DFT results

With r2SCAN meta-GGA, we obtain for Ga2UO6 [P-31m, trigonal] a bulk modulus B of 214 GPa.

Calculations on Y3ZnC [Cmcm, orthorhombic] with r2SCAN meta-GGA yield a density ρ of 5.00 g/cm³, an energy above the convex hull of competing phases of 41 meV per atom, a cohesive energy per atom of 4.65 eV atom⁻¹ and a density of states at the Fermi level of 0.69 per eV per atom.